Computed values

| Crystal | Case | Functional | Remark | Segregation energy relative to a substitutional site in bulk NiSi2 (negative = favorable segregation) [eV] |
|---|---|---|---|---|
| Al on a Ni site at the Σ5 (210)[001] symmetric tilt grain boundary of CaF2-type NiSi2 | solute replacing Ni at 1.4 Å from the GB plane, coverage of 1 atom per 1.30 nm² | r²SCAN | not checked against measurements | -1.96 |